{"compound": "AgPd3Zn2Si4", "space_group": "C2", "method": "rev-vdW-DF2", "remark": "doubtful: it includes the strain energy of another functional's geometry", "mixing enthalpy with respect to C2/m Pd2ZnSi2 and C2/m Ag2ZnSi2 [meV/atom]": -6.715}